At the r²SCAN ΔSCF on r²SCAN+rVV10 geometries level, a surface Ru atom (bonded to 9 Ru, and to Al of the adsorbate; level with the adsorbate-free surface's top heavy atom) beside intact adsorbed AlEt3 on bare Ru(0001) (coverage 0.99 per nm²) (remark: its lab check passed, but had no case like this; partly dissociated, with a bond stretched by over 18%) shows a core-level Ru 3d5/2 binding energy (from the Fermi level, calibrated to one measured line) of 279.53 eV, a core-level Ru 3d5/2 binding-energy shift (relative to the substrate's own line) of -0.46 eV, an initial-state part of the Ru 3d5/2 shift (relative to the substrate's own line) of -0.42 eV and a final-state (screening) part of the Ru 3d5/2 shift (relative to the substrate's own line) of -0.04 eV.
According to DD-PBE0 on HSE06 geometries, the C_N-P_Si complex in beta-Si3N4 (charge -1, spin 1/2, on the N site with 3 Si at a mean 1.74 Å, about Cs symmetry, nucleus: N with 2 Si at 1.68 to 1.71 Å and 1 P at 1.82 Å, 1.82 Å from the atom with the most spin, mean of 2 alike) (remark: this charge is never the stable one) has an isotropic ¹⁴N hyperfine coupling a of 97.9 MHz, an axial ¹⁴N hyperfine coupling b (A∥ = a + 2b) of 5.98 MHz, a quadrupole coupling eQVzz/h of ¹⁴N of -2.49 MHz and a net spin on the atom (in its Voronoi cell) of 0.159 electrons.
At the r²SCAN+rVV10 level, a gain peak (mostly the Si-H stretch of SiH bonded to three Si) in the infrared difference spectrum (after less before, reacting groups only, field normal to the surface, 20 cm-1 line width) of the step Si-H* + SiCl4 → Si-SiCl3* + HCl on Si(100)-(2×1), with one H on each dimer atom (1.2 nm² cell) (remark: the product may have lower forms) shows a harmonic wavenumber of 2186 cm-1.
At the LAK on r²SCAN geometries level, an O vacancy holding one H (charge 0; as H on metal; the missing O was bonded to 3 Ga; nearest metals Ga at 1.7 Å, Ga at 1.7 Å, Ga at 2.0 Å, Ga at 3.3 Å and Zn at 3.4 Å) in a-GaZnO (Ga:Zn = 2:1) (remark: not checked against measurements; a learned potential made the glass; this form is never the stable one in HSE06) shows a standard deviation of the whole ESR pattern from In, Ga and H hyperfine splittings of 129.4 mT, a standard deviation of the whole ESR pattern from In, Ga and H hyperfine splittings (without the nucleus that adds most) of 17.4 mT and a participation ratio of the spin (as a share of a cell of about 170 atoms) of 0.029.
According to HSE06 on r²SCAN geometries, a Ga atom (neighbours O at 1.84, 1.87 and 1.89 Å; H at 1.52 Å; nearest metal Zn at 2.97 Å; 1.52 Å from the defect) at an O vacancy holding one H (charge -1; as H on metal; the missing O was bonded to 1 In, 1 Ga and 2 Zn; nearest metals Ga at 1.2 Å, Ga at 1.7 Å, Ga at 2.8 Å, Zn at 3.0 Å and In at 3.3 Å) in amorphous InGaZnO4 generated with a cooling rate of 3 K/ps (remark: such values missed their lab check; a learned potential made the glass; it may ionize in a larger cell; metals trap two of the electrons, and in HSE06 such forms are almost never as stable as charge +1) has a quadrupole coupling C_Q of ⁷¹Ga of -29.0 MHz and a field-gradient asymmetry η of 0.84.
At the r²SCAN on r²SCAN+rVV10 geometries level, the reaction Si-O + H2 → Si-H + H-O of one molecule with one Si-O bond in porous organosilicate glass (SiCOH) with two methyl groups to three Si (modelled as Si27C18O45H54) (at one 1.62 Å bond picked for a low transition state, with the attacked Si bonded to 3 O and 1 C, and the leaving O to 2 Si at an angle of 136° to the bond) (remark: barely checked against measurements; the glass is a bond-switching model; probably about 0.2 eV too low, to judge by coupled cluster on molecules) shows a transition-state energy (relative to the free gas and the empty glass) of 2.58 eV and an activation barrier (from the molecule's lowest state beside the bond) of 2.61 eV.
At the ωB97M-V//ωB97X-D3(BJ) level, gaseous Cu(OH2) (name: aquacopper) (remark: not checked against measurements) shows an adiabatic ionization energy of 6.14 eV.
According to LC-ωPBE, an undercoordinated Si atom with three Si neighbours near the interface of a HfO2/SiO2 stack on Si(001) (0.6 Å into the Si from interface 4, the lower (001) face of Si against SiO2, total charge 0, reaction: Si• + NH3 → Si-NH2 + H) (remark: one path at one site in one model; the bonds that change differ from those named; the released atom ends up bonded, not free; not checked against measurements) has an energy of the initial state relative to the neutral dangling bond alone and NH3 in the gas of 0.34 eV and an energy of the transition state relative to the neutral dangling bond alone and NH3 in the gas of 1.76 eV.
According to HSE06 on r²SCAN geometries, Fd-3m Si_(1−x)As_x with x = 0.781% (3.9×10²⁰ substitutional As atoms per cm³) (neutral dopants on a regular lattice, r2SCAN cell of the dopant-free crystal, SOC off) (remark: this method missed its lab check) has a theoretical change in the band gap on doping (between the host-like band edges) of -0.024 eV.
At the transition-state theory on optB88-vdW//r²SCAN+rVV10 level, the reaction O-H* + B2H6 → O-BH2* + BH3* + H2 (with further changes of bonds) on methylated a-SiO2 (SiOCH model) with 2.8 Si-CH3 and 1.4 OH per nm² (1.45 nm² supercell, gas pressure 10 Pa) (remark: not checked against measurements; one patch of a glass that a learned potential made; other bonds change too; the slab may have a lower form) shows a Arrhenius activation energy of desorption of the gaseous product (250 °C) of 0.12 eV and a log10 of the rate constant of desorption of the gaseous product in s⁻¹ (250 °C) of 11.7.
According to scalar-relativistic MP2, an isolated He⁰–Cu⁰ atom pair (lowest-energy electronic solution found, vs. two non-interacting atoms) (remark: not checked against measurements) has an interaction energy (1.2 Å apart) of 3.036 eV, an interaction energy (1.3 Å apart) of 1.956 eV, an interaction energy (1.4 Å apart) of 1.350 eV, an interaction energy (1.5 Å apart) of 0.998 eV, an interaction energy (1.6 Å apart) of 0.780 eV and an interaction energy (1.8 Å apart) of 0.521 eV.
At the DFT (LDA) level, a (001)-oriented SrTiO3/BaTiO3 perovskite superlattice (monoclinic Pc, 3:1 cation planes per period, zero-stress geometry) (remark: not checked against measurements; its symmetry isn't settled) shows a theoretical band gap of 1.91 eV.
According to RPBE ΔSCF on r²SCAN+rVV10 geometries, a surface Si atom (bonded to 4 Ni and Si, and to O of the adsorbate; 0.1 Å below the adsorbate-free surface's top heavy atom; one of 2 alike) beside intact adsorbed hexafluoroacetylacetone (enol) on clean NiSi(010) surface (indexed in Pnma with b as the shortest axis) (coverage = 0.89/nm2) (remark: its lab check passed, but had no case like this; the thin slab distorts; the surface is metastable, as it has a lower form) has a core-level Si 2p3/2 binding energy (from the Fermi level, calibrated to one measured line) of 100.09 eV and a core-level Si 2p3/2 binding-energy shift (relative to the substrate's own line) of 0.41 eV.
According to DFT-HSE06, hexagonal Ni2P (r²SCAN geometry) has a product ρλ of resistivity and mean free path (constant mean free path, along a) of 13.3 ×10⁻¹⁶ Ω m², a product ρλ of resistivity and mean free path (constant mean free path, along c) of 15.6 ×10⁻¹⁶ Ω m² and a product ρλ of resistivity and mean free path (constant mean free path, from the conductivity's mean over directions) of 14.0 ×10⁻¹⁶ Ω m².
At the optB88-vdW//rev-vdW-DF2 level, the bond scission of adsorbed Nb(CH3)3Cl that gives Nb(CH3)2Cl* and CH3* on the Si-terminated (10-12) surface of NbSi2 (remark: the same calculation in rev-vdW-DF2 missed its lab check; the path may rise further; the barrier may be too low, as DFT didn't follow the whole path; only an estimate, as no saddle converged) shows an activation barrier from the adsorbed reactant of 0.05 eV.
According to LAK, Ca2 Mg1 Pt2 in Immm (remark: not checked against measurements) has a product ρλ of resistivity and mean free path (constant mean free path, along a) of 13.0 ×10⁻¹⁶ Ω m², a product ρλ of resistivity and mean free path (constant mean free path, along b) of 13.0 ×10⁻¹⁶ Ω m², a product ρλ of resistivity and mean free path (constant mean free path, along c) of 20.0 ×10⁻¹⁶ Ω m² and a product ρλ of resistivity and mean free path (constant mean free path, averaged over directions) of 14.8 ×10⁻¹⁶ Ω m².
At the transition-state theory with Eckart tunneling on PW6B95-D3(BJ)//ωB97X-D3(BJ) level, the gas-phase reaction Si(OCH3)3(CH2CH2CH3) + HOSiH2OSiH2OH → Si(OCH3)2(CH2CH2CH3)(OSiH2OSiH2OH) + CH3OH (path: proton relay through the neighboring OH; second reactant: a molecular model of a pair of neighbouring silanols; surface modeled: silica) (remark: not checked against measurements; the direct proton transfer may be lower) shows a log10 of the rate constant in cm³ molecule⁻¹ s⁻¹ (100 °C, high-pressure limit) of -29.6, a log10 of the rate constant in cm³ molecule⁻¹ s⁻¹ (200 °C, high-pressure limit) of -27.4, a log10 of the rate constant in cm³ molecule⁻¹ s⁻¹ (300 °C, high-pressure limit) of -25.9 and a log10 of the rate constant in cm³ molecule⁻¹ s⁻¹ (400 °C, high-pressure limit) of -24.8.
At the RPBE//rev-vdW-DF2 level, the reaction of Ti(N(CH3)2)2Cl2* with Al(CH3)2* to give Ti(N(CH3)2)2Cl* and Al(CH3)2Cl* on Al-terminated γ-TiAl(110) shows an activation barrier from the separately adsorbed reactants of 0.71 eV.
At the PBEsol ΔSCF on r²SCAN+rVV10 geometries level, a C atom (bonded to 3 C, and to Cu of the surface) of intact adsorbed benzaldehyde on bare Cu(111) (coverage 1.14 per nm²) (remark: its lab check passed, but had no case like this) shows a core-level C 1s binding energy (from the Fermi level, calibrated to one measured line) of 284.65 eV.
According to DD-r²SCAN, the Ru_i defect in monoclinic HfO2 (total magnetization (μB): 0 for q = 0, 1 for q = -1, metastable minimum for q = 0) (remark: a lower electronic state was found; one charge is never the lowest (negative U); the host also self-traps holes; such values missed their lab check) has a vertical emission energy if radiative (hole capture at charge -1) of 3.26 eV and a vertical photoionization energy (hole release from charge 0) of 6.47 eV.
According to DFT-r2SCAN, interstitial F in Ag in Fm-3m (under 1 bar of F2, if no compound forms) (remark: not checked against measurements; beyond the dilute limit, so only a formal value) has a log10 of the solubility in F atoms per host atom (100 °C) of 12.7, a log10 of the solubility in F atoms per host atom (400 °C) of 5.2 and a log10 of the solubility in F atoms per host atom (800 °C) of 1.8.
According to CCSD(T)//ωB97X-D3(BJ), the gas-phase ion-pair formation e⁻ + Me-amd → CH3NC(CH3)NCH2⁺ + H⁻ + e⁻ (parent molecule: the neutral radical of the N,N'-dimethylacetamidinato ligand) (remark: not checked against measurements) has a thermochemical threshold energy at 0 K of 9.48 eV.
According to binary-encounter-Bethe (BEB) theory on Hartree-Fock orbitals with an ωB97M-V threshold, gaseous RuFCl2 (name: dichlorofluororuthenium) (remark: not checked against measurements; Hartree-Fock's electronic state may differ from DFT's) has a total electron-impact ionization cross section at 12 eV of 0.0981 Å², a total electron-impact ionization cross section at 15 eV of 0.909 Å², a total electron-impact ionization cross section at 20 eV of 3.18 Å², a total electron-impact ionization cross section at 30 eV of 6.66 Å², a total electron-impact ionization cross section at 50 eV of 9.77 Å² and a total electron-impact ionization cross section at 70 eV of 10.6 Å².
According to r²SCAN+rVV10, one He atom in amorphous Ta2O5 network (single-cell bottleneck in a ring containing 5 tantalum and 5 oxygen atoms, center-to-nearest-atom distance 1.84 Å in the pristine glass, closest approach 2.37 Å between He and O) (remark: not checked against measurements; a learned potential made the glass) has a barrier to permeation (highest point of the easiest path through the glass, relative to the free gas) of 0.31 eV, a barrier to diffusion (highest point of the easiest path through the glass, relative to the lowest site) of 0.34 eV and a zero-point correction to the barrier to permeation of 0.05 eV.
According to HSE06 on r²SCAN+rVV10 geometries, anatase-type TiO2 with Ti-site co-doping by 4 Sc and 4 Sb per 8 formula units (lowest in energy of the arrangements tried, cell shape and volume relaxed) (remark: the same calculation in r2SCAN+rVV10 missed its lab check; these methods wrongly put other TiO2 phases below rutile) has an energy relative to the rutile phase of 89.9 meV per formula unit.
At the RPBE on rescaled rev-vdW-DF2 geometries level, N migration at Pt(111) (toward the bulk) (θ_N = 2.1 atoms/nm², lowest surface minimum → lowest subsurface minimum ≤ 2.15 Å deep) shows an overall barrier (without zero-point energy) of 0.86 eV.
According to RPBE + defect scattering theory, the Re_i defect in Al6 Re1 in Cmcm (remark: not checked against measurements; only the initial slope, as a whole at.% may add far less; a host atom left its site as it relaxed; may depend on the cell's size; another form has nearly the same energy) has a residual resistivity in the dilute limit (averaged over directions) of 129 μΩ cm per at.%.
According to rev-vdW-DF2, the reaction CH2N* → HCN* + H* on Al/Ir-terminated IrAl(110) has a C-H distance in the transition state (breaking bond) of 1.39 Å, a magnitude of the transition state's imaginary frequency (rigid slab) of 434 cm-1, a net Bader charge on the adsorbate in the transition state of -0.96 e and a zero-point correction to the forward barrier of -0.16 eV.
According to RPBE//rev-vdW-DF2, CO2 adsorbed on the CO-precovered Si-terminated CoSi2(111) surface (3.6 CO/nm²) (simulation cell of 1.12 nm² in the surface plane) (remark: the same calculation in rev-vdW-DF2 missed its lab check on clean surfaces) has an adsorption energy (negative if bound) of 0.05 eV and a change in adsorption energy from the clean surface (positive if weaker) of -0.03 eV.
At the DD-PBE0 level, F at an interstitial site in amorphous In-Ga-Zn oxide (In:Ga:Zn = 4:2:3 at. ratio) (Fermi energy at E_C, chemical potential set by ½F2) (remark: a learned potential made the glass; not checked against measurements) shows a standard deviation over sites of the formation energy (charge -1) of 0.49 eV.
At the r²SCAN on HSE06 geometries level, a vacancy of Si in zinc-blende SiGe in F-43m (an ordered alloy, charge -1, spin 3/2, about Td symmetry, nucleus: Si with 4 Ge at 2.40 to 2.41 Å, 6.17 Å from the atom with the most spin, mean of 12 alike) shows a net spin on the atom (in its Voronoi cell) of 0.018 electrons.
At the HSE06-D3(BJ)//r²SCAN+rVV10 level, the reaction GaCl2* + F* + SiCl4(g) → GaCl3* + SiFCl3(g) at a top Ga atom (originally bonded to 3 N and 3 F) on GaN(0001), with three F for every four top Ga atoms (lateral cell area of 1.40 nm²) (remark: not checked against measurements; a state may be metastable; the polar slab has an unscreened field) shows a reaction energy of the ligand's uptake of -0.96 eV.